## Ru₂NbCN₂ (Pm), on the lattice of Ta2NbCN2
rVV10 results
density of states within about 0.2 eV of the Fermi level: 0.759 states/eV per atom

## Hf₄WSi₅ (R-3m), at 6 GPa
GGA-PBEsol results
density of states within about 0.2 eV of the Fermi level: 0.314 states/eV per atom

## MgAl₂CSi (P3m1), at 3 GPa
r²SCAN results
density of states within about 0.2 eV of the Fermi level: 0.126 states/eV per atom

## Zr3CN2 (Immm), +1.2% shear strain between [001] and [010]
r²SCAN results
density of states within about 0.2 eV of the Fermi level: 0.276 states/eV per atom
energy relative to the unstrained cell: 0.876 meV/atom
shear stress: 1.886 GPa

## TiTaSi4 (Amm2)
LAK results
density of states within about 0.2 eV of the Fermi level: 0.383 states/eV per atom

## HfZr₂Ti₂N₅ (R-3m), -2% uniaxial strain along [0001]
RPBE results
density of states within about 0.2 eV of the Fermi level: 0.348 states/eV per atom

## L11 NiCu (R-3m)
WC results
remark: doubtful
density of states within about 0.2 eV of the Fermi level: 0.847 states/eV per atom

## ScPb2PSe6 (Fm-3m), on the lattice of ScPb2PS6
GGA-PBEsol results
density of states within about 0.2 eV of the Fermi level: 0.397 states/eV per atom